DFT results

crystal; system; theory; La effective coordination number; average bond distance of La to its bonded neighbors [Å]; Hf effective coordination number; average bond distance of Hf to its bonded neighbors [Å]; Zr effective coordination number; average bond distance of Zr to its bonded neighbors [Å]
vacancy-compensated La-doped Hf0.5Zr0.5O2 in the antipolar Pbca structure, 12.5% La on cation sites, 3.12% V_O on O sites; on a (111) polar-phase template at -2% epitaxial strain, in its own energetically favored orientation, one Hf14Zr14La4O62 quasirandom configuration; r2SCAN+rVV10; 6.9; 2.410; 6.6; 2.118; 6.5; 2.129